crystal; space group; case; functional; density of states within about 0.4 eV of the Fermi level [states/eV per atom]
Hf6FeIn2; P-62m, hexagonal; substitutional silver impurity at the indium site, 1 in 6; r2SCAN; 0.981
BaAu4In6; P-6m2, hexagonal; neutral gold antisite on the indium site (11-fold site), 33-atom cell; optB88-vdW; 0.360
Y5Ir2Ga; Fmmm, orthorhombic; substitutional zinc impurity at the gallium site, 1 in 4; PBEsol; 0.913
WPt6Ag; P4/mmm; -; PBEsol; 0.706